Computed values

crystal	symmetry	system	functional	remark	result
lutetium scandate(100)	Pnma, #62	5.6 Å film	HSE12	-	ionization energy 6.9 eV
Al<sub>2</sub>C	P-3m1, #164	Pb-for-Al substitution, 1 in 18	PET-OMat-S (machine-learned potential)	-	substitution energy 3.0 eV
ordered Sn<sub>0.8</sub>Ge<sub>0.2</sub>SSe	Cm, #8	2D sheet, 1 layer	r2SCAN+D3(BJ)	-	formation energy -0.4 eV per atom
MoZrO<sub>4</sub>(100)	Cmmm, #65	10.0 Å film	PBEsol+DMFT	-	largest lasting moment of a d shell in the paramagnet 2.190 μB; largest instantaneous moment of a d shell 2.518 μB
ordered Ga<sub>0.5</sub>Al<sub>0.5</sub>P<sub>0.75</sub>As<sub>0.25</sub>(11-20)	P3m1, #156	9.7 Å film	r²SCAN	-	electron affinity 3.8 eV
Al2MoW4	R-3m	-	EAM (force field)	-	bulk modulus 204 GPa
AlIn<sub>2</sub>P<sub>3</sub>	C222<sub>1</sub>, #20	neutral In on the Al site, 24-atom cell, from the pure elements	PBEsol+D3(BJ)	doubtful: it includes the strain energy of another functional's geometry	formation energy 0.7 eV
Co6GaAl5	Cmmm	neutral Ga-on-Al antisite (site 3 of 3), 36-atom cell, from the pure elements	HSE06	doubtful: it includes the strain energy of another functional's geometry	formation energy 0.8 eV